HSE06 on r2SCAN geometries run on AlN (P63mc) at a doping level of 1.3×10²¹ cm⁻³ (2.78% substitution of N by Sb), periodic array of neutral dopants, at the undoped r2SCAN lattice, no spin-orbit coupling (remark: this method missed its lab check; other states lie between the host-like edges) finished: calculated bandgap shift upon doping, measured between the host-like band edges = 0.074 eV
TASK on r2SCAN geometries run on 1.4×10²¹ cm⁻³ Zn-doped InAlP2 (P-4m2 host, In-site dopant fraction 12.5%), ordered alloy, periodic array of neutral dopants, at the undoped r2SCAN lattice, no spin-orbit coupling (remark: the same calculation in HSE06 missed its lab check; the band edge that is followed isn't the host's outermost in this method) finished: calculated bandgap shift upon doping, measured between the host-like band edges = -0.006 eV
TASK on r2SCAN geometries run on heavily Si-doped AlN (P6₃mc) at a doping level of 6.7×10²⁰ cm⁻³ (1.39% of Al replaced), periodic array of neutral dopants, at the undoped r2SCAN lattice, site symmetry m, no spin-orbit coupling (remark: not checked against measurements; another form is close in energy, and other methods may prefer it; other states lie between the host-like edges) finished: calculated bandgap shift upon doping, measured between the host-like band edges = -0.001 eV
r2SCAN run on Zr-doped GaAs (F-43m, 6.25% of Ga sites substituted, 1.4×10²¹ cm⁻³), periodic array of neutral dopants, at the undoped r2SCAN lattice, no spin-orbit coupling (remark: not checked against measurements) finished: calculated bandgap shift upon doping, measured between the host-like band edges = 0.349 eV
LAK on r2SCAN geometries run on InAlP2 (P-4m2) with C on 6.25% of the In sites (6.8×10²⁰ cm⁻³), ordered alloy, periodic array of neutral dopants, at the undoped r2SCAN lattice, site symmetry m, no spin-orbit coupling (remark: not checked against measurements; another form is close in energy, and other methods may prefer it; other states lie between the host-like edges) finished: calculated bandgap shift upon doping, measured between the host-like band edges = 0.017 eV
r2SCAN run on GaAs (F-43m) with Sb on 6.25% of the As sites (1.4×10²¹ cm⁻³), periodic array of neutral dopants, at the undoped r2SCAN lattice, no spin-orbit coupling (remark: the same calculation in HSE06 missed its lab check) finished: calculated bandgap shift upon doping, measured between the host-like band edges = 0.008 eV
r2SCAN run on Mg-doped InAlP2 (P-4m2, 6.25% of In sites substituted, 6.8×10²⁰ cm⁻³), ordered alloy, periodic array of neutral dopants, at the undoped r2SCAN lattice, no spin-orbit coupling (remark: the same calculation in HSE06 missed its lab check) finished: calculated bandgap shift upon doping, measured between the host-like band edges = 0.019 eV
r2SCAN run on SiGe (F-43m) with Be on 3.12% of the Si sites (7.3×10²⁰ cm⁻³), ordered alloy, periodic array of neutral dopants, at the undoped r2SCAN lattice, no spin-orbit coupling (remark: the same calculation in HSE06 missed its lab check) finished: calculated bandgap shift upon doping, measured between the host-like band edges = -0.082 eV
HSE06 on r2SCAN geometries run on O-substituted AlP (F-43m, 3.12% O occupancy on the P site, 7.6×10²⁰ cm⁻³), periodic array of neutral dopants, at the undoped r2SCAN lattice, site symmetry 3m, no spin-orbit coupling (remark: not checked against measurements; other states lie between the host-like edges) finished: calculated bandgap shift upon doping, measured between the host-like band edges = 0.057 eV, calculated Eg between filled and empty bands (doped supercell, sampled k-points) = 0.562 eV
r2SCAN run on Ge-doped BAs (F-43m, 3.12% of B sites substituted, 1.1×10²¹ cm⁻³), periodic array of neutral dopants, at the undoped r2SCAN lattice, no spin-orbit coupling (remark: the same calculation in HSE06 missed its lab check) finished: calculated bandgap shift upon doping, measured between the host-like band edges = -0.078 eV
TASK on r2SCAN geometries run on C-doped GaP (F-43m, 6.25% of Ga sites substituted, 1.5×10²¹ cm⁻³), periodic array of neutral dopants, at the undoped r2SCAN lattice, no spin-orbit coupling (remark: not checked against measurements) finished: calculated bandgap shift upon doping, measured between the host-like band edges = -0.045 eV
LAK on r2SCAN geometries run on H-doped rutile GeO2 (P42/mnm) with 1.04% of the O sites substituted (7.5×10²⁰ cm⁻³), periodic array of neutral dopants, at the undoped r2SCAN lattice, no spin-orbit coupling (remark: the same calculation in HSE06 missed its lab check) finished: calculated bandgap shift upon doping, measured between the host-like band edges = 0.122 eV